Calculated properties

compound  symmetry  theory  volume [Å³/atom]
rhombohedral Ga5Ge2Bi  No. 166  r²SCAN  20.9